DFT results

Formula, Symmetry, System, Functional, Result
RbNbS2, P63/mmc, "wavelength: 850, thickness: 1500, diameter: 20, bias: 2, gap: HSE06, bands: hse06", "a photodiode's simulation (drift-diffusion, with HSE06's gap and carriers and r2SCAN+rVV10's spectrum)", photodiode f_3dB 5.59 GHz; photodiode quantum efficiency (QE) at 850 nm 100 %; bandwidth-efficiency product (BEP) 5.59 GHz; saturation photocurrent per unit area 320.5 A/cm²
MgTlAlGeAs4, I-4, "wavelength: 630, thickness: 600, diameter: 10, bias: 0.5, gap: HSE06, bands: semilocal", "a photodiode's simulation (drift-diffusion, with HSE06's gap and AMSET on r2SCAN's bands)", photodiode f_3dB 64.50 GHz; photodiode quantum efficiency (QE) at 630 nm 99 %; bandwidth-efficiency product (BEP) 63.76 GHz; saturation photocurrent per unit area 8905.1 A/cm²
fluorite HfO2, -, "wavelength: 213, thickness: 1200, diameter: 40, bias: 3, gap: HSE06, bands: semilocal", "a photodiode's simulation (drift-diffusion, with HSE06's gap and AMSET on r2SCAN's bands)", photodiode f_3dB 7.73 GHz; photodiode quantum efficiency (QE) at 213 nm 9 %; bandwidth-efficiency product (BEP) 0.70 GHz; saturation photocurrent per unit area 4880.4 A/cm²
GeAs4Se8, F-43m, -, "a photodiode's simulation (drift-diffusion, with HSE06's gap and carriers and r2SCAN+rVV10's spectrum)", photodiode f_3dB 15.14 GHz; bandwidth-efficiency product (BEP) 9.11 GHz; saturation photocurrent per unit area 11126.1 A/cm²; photodiode quantum efficiency (QE) at 850 nm 60 %